Calculated properties

compound  space group  method  remark  highest optical phonon frequency at Γ [1/cm]
NbPtGa  P-62m  PET-OMAD-S (machine-learned potential)  without LO-TO splitting  219